Calculated properties

| Compound | Symmetry | System | Method | Activation energy for magnesium migration by the vacancy mechanism along the most favourable path, from a machine-learned interatomic potential [eV] |
|---|---|---|---|---|
| MgSe | Cmc21 | ion: Mg, by: vacancy, directions: 1 | a learned potential (on structures that it relaxed and DFT didn't) | 0.38 |